HSE run on K2IrOs3O12 in C2 finished: calculated Eg (direct) = 0.18 eV
r2SCAN+rVV10 run on K3NpS4 in P2/c finished: calculated Eg (direct) = 0.70 eV, calculated Eg^SOC = 0.60 eV
HSE run on CsSmTe2 in R-3m (remark: 4f levels left out) finished: calculated Eg (direct) = 2.70 eV, calculated Eg^SOC = 1.56 eV, calculated Eg^dir (with SOC) = 2.45 eV
HSE run on CaFe3(CO3)4 in R3 finished: calculated Eg (direct) = 3.81 eV
HSE run on Fr2In2As2O in C2/m finished: calculated Eg (direct) = 1.47 eV, calculated Eg^SOC = 1.35 eV, calculated Eg^dir (with SOC) = 1.35 eV
GW (G0W0 from r2SCAN) run on MgGeSb2 in I-42d finished: calculated Eg (direct) = 1.10 eV, Z(VBM) = 0.75, quasiparticle residue at the bottom of the conduction band = 0.76, calculated Eg^SOC = 0.94 eV, calculated Eg^dir (with SOC) = 0.94 eV
HSE run on Na3Y2ScO6 in C2/m finished: calculated Eg (direct) = 6.14 eV, calculated Eg^SOC = 6.04 eV
HSE run on Gd6MoO12 in R-3 finished: calculated Eg (direct) = 3.55 eV
HSE run on LiPuSn2Se4 in P2/m finished: calculated Eg (direct) = 1.16 eV
GW (G0W0 from r2SCAN) run on AgZn2AlSe4 in I-42m finished: calculated Eg (direct) = 2.50 eV, Z(VBM) = 0.77, quasiparticle residue at the bottom of the conduction band = 0.80, calculated Eg^SOC = 2.44 eV, calculated Eg^dir (with SOC) = 2.44 eV
HSE run on YSb3O9 in Cmcm finished: calculated Eg (direct) = 3.54 eV, calculated Eg^SOC = 3.54 eV, calculated Eg^dir (with SOC) = 3.54 eV
HSE run on C18H13N3O3 in P-1 finished: calculated Eg (direct) = 1.83 eV, calculated Eg^SOC = 1.83 eV